Simulation summary

| Crystal | Symmetry | System | Theory | Remark | Shortest Co-Al distance (among the unstrained crystal's neighbours, at the highest stress) [Å] | Longest Co-Al distance (among the unstrained crystal's neighbours, at the highest stress) [Å] | Shortest Co-Co distance (among the unstrained crystal's neighbours, at the highest stress) [Å] | Longest Co-Co distance (among the unstrained crystal's neighbours, at the highest stress) [Å] | Shortest Al-Al distance (among the unstrained crystal's neighbours, at the highest stress) [Å] | Longest Al-Al distance (among the unstrained crystal's neighbours, at the highest stress) [Å] |
|---|---|---|---|---|---|---|---|---|---|---|
| CoAl (cobalt aluminide) | Pm3̄m, No. 221 | in shear on (001) along [100], other stresses relaxed | DFT-r2SCAN | run without spin, though a magnetic state lies lower at the highest stress | 2.3 | 2.73 | 2.74 | 3.15 | 2.74 | 3.15 |